Simulation summary

| Formula | System | Functional | Remark | Result |
|---|---|---|---|---|
| clean Co(0001) slab | etch step CH3Cl(g) → CH3 (on 3 Co) + Cl (on 3 Co) (CH3Cl breaking its C-Cl bond), simulation cell with a 0.84 nm² cross-section parallel to the surface | RPBE//r2SCAN+rVV10 | not checked against measurements; a higher saddle may lie on the way; the saddle covers only a later part of the step; the saddle covers only part of the step; the saddle may be that of another motion | Ea,rev 0.21 eV |
| α-cristobalite SiO2(101) with 4.9 single silanols per nm² | reaction O-SiH(NMe2)(OH)* + H2O → O-SiH(OH)2* + HNMe2 (co-reactant's ligand exchange; following O-H* + SiH(NMe2)3 → O-SiH(NMe2)2* + HNMe2 and then O-SiH(NMe2)2* + H2O → O-SiH(NMe2)(OH)* + HNMe2; the grafted Si is bonded to one O of the surface), 1.63 nm² cell | HSE06-D3(BJ)//r2SCAN+rVV10 | r2SCAN+rVV10 missed its lab check on barriers; a higher saddle may lie on the way; the by-product is still bonded | reverse energy barrier from the product state before desorption 0.25 eV |
| β-Si3N4(0001) with 6.0 NH2 and 6.0 NH per nm² | reaction Ta-N-H* + Si2Cl6 → Ta-N-Si(SiCl3)Cl2* + HCl (next cycle's ligand exchange; following N-H* + TaCl5 → N-TaCl4* + HCl and then N-TaCl4* + NH3 → N-TaCl3(NH2)* + HCl and then N-TaCl3(NH2)* + NH3 → N-TaCl2(NH2)2* + HCl and then N-TaCl2(NH2)2* + NH3 → N-TaCl(NH2)3* + HCl and then N-TaCl(NH2)3* + NH3 → N-Ta(NH2)4* + HCl; the grafted Ta is bonded to one NH of the surface; SiCl3 = trichlorosilyl), 1.50 nm² cell | rev-vdW-DF2//r2SCAN+rVV10 | r2SCAN+rVV10 missed its lab check on barriers; a higher saddle may lie on the way; other bonds change too | reverse energy barrier from the product state before desorption 1.01 eV; overall activation energy (maximum energy increase from any state to any later state, including desorption) 1.11 eV |
| dimer-reconstructed Si(100)-(2×1) surface with each dimer atom capped by one F | etch step (*Si)SiF3 → *SiF + SiF2(g) (SiF2 leaving; once the site has reacted with 2 F2), simulation cell with a 1.18 nm² cross-section parallel to the surface | ωB97M-V//r2SCAN+rVV10 with a CCSD(T) cluster correction | r2SCAN+rVV10 missed its lab check on barriers | transition-state energy relative to the adsorbed products 0.30 eV |
| H-covered AlN(0001) surface | reaction N2H4(g) + H* → N2H3* + H2(g) (exchange with a surface group; the molecule's H atom bonds to the surface group's H atom, and the rest of the molecule stays on the surface) at a surface Al atom, H on 75% of the outermost-layer atoms, 1.00 nm² cell | HSE06-D3(BJ)//r2SCAN+rVV10 | not checked against measurements; other bonds change too | reverse energy barrier from the product state before desorption 0.59 eV |
| near-interface V_O, amorphous SiO2 on 1L MoS2 | 3.2 Å into the amorphous SiO2 from interface 1, total charge +1, reaction: Si-H-Si → Si-Si + H on a nearby anion | HSE06+D3(BJ) | one path at one site in one model; the products have a lower arrangement; not checked against measurements | activation energy of the reverse reaction 1.84 eV; reaction energy (negative = exothermic) 0.38 eV |
| (2×2) reconstruction of clean InAs(111)B | reaction AsH3(g) → AsH2* + H* (dissociative adsorption) at two atoms of one trimer (bare As and bare As), cell cross-section 1.92 nm² parallel to the surface | RPBE//r2SCAN+rVV10 | r2SCAN+rVV10 missed its lab check on barriers; other bonds change too | reverse reaction barrier 0.43 eV |
| bare (-111) surface of monoclinic HfO2 | etch step *HfCl + HCl(g) → *HfCl-Cl + H (on 1 O), where Cl is shared with Hf (HCl splitting its H-Cl bond; once the site has reacted with 1 HCl), simulation cell with a 1.31 nm² cross-section parallel to the surface | r2SCAN+rVV10 | not checked against measurements; a higher saddle may lie on the way; a lower path may exist; other bonds change too; the product isn't quite the equation's; the saddle covers only a later part of the step; the saddle covers only part of the step | Ea,rev 0.29 eV |